hexagonal silicon diselenide (P6_222); DFT-PBE; effective mass of electrons: 0.16 m0
monoclinic Al2NbO8Ta (Cm); GW (G0W0@PBE); calculated minimum direct band gap: 5.919 eV
ZrMoN2 (P-6m2), +1% biaxial strain in the (0001) plane, other dimensions held; DFT-PBEsol; average nearest-neighbour interatomic distance: 2.113 Å; shortest N nearest-neighbour distance: 2.113 Å; distance from N to its farthest first-shell neighbor: 2.210 Å
monoclinic Si7Sn (Cm); DFT-PBEsol; calculated minimum direct band gap: 0.440 eV
Cr3P (I-4), +0.5% biaxial strain in the (001) plane; DFT-PBE (remark: doubtful); cell volume per atom: 11.7 Å³/atom
trigonal BaK2S2 (P-3m1), uniaxial [11-20] strain of +0.5%; DFT-PBEsol (remark: doubtful); directional harmonic mean hole mass ⟨1/mh*⟩⁻¹: 2.461 m0
tetragonal Co2GeSi (P4/mmm), uniaxial [110] strain of +2%; LDA (VWN); density of electronic states g(E) within roughly 0.2 eV on either side of the Fermi level: 0.885 states/eV per atom; mean Fermi speed: 2.946 10⁵ m/s; spin polarization near the Fermi level: -40.57 %; largest atomic spin magnetic moment: 0.466 μ_B
orthorhombic Nb2O9Pb3Zr (Cmmm); DFT (LDA) (remark: doubtful: it includes the strain energy of another functional's geometry); ΔHf: -2.42 eV per atom